Task: estimate the r²SCAN+U and HSE06 result for Ca1 Mn1 O6 Te1 in P312, #149.
Answer: largest shear thickness coupling k2 0.8 %, largest clamped film e31f 0.37 C/m² and largest harvesting figure 1.3 GPa

Task: estimate the r²SCAN result for Ca2 O6 Sc1 V1 in P21/c, #14 (at a temperature of 300 K).
Answer: lattice thermal conductivity within one 100 nm grain (a) 3.0 W/(m K), lattice thermal conductivity within one 100 nm grain (b) 2.9 W/(m K) and lattice thermal conductivity within one 100 nm grain (c) 3.0 W/(m K)